Calculations on a pair made of substitutional tungsten on the hafnium site and interstitial oxygen (W(Hf)–O(i)) in monoclinic hafnium oxide with PBE0 (remark: the host may rearrange around W_Hf–O_i(-3)) yield a binding energy (positive if they attract) (W_Hf(-1) + O_i(-2) → W_Hf–O_i(-3)) of 0.01 eV.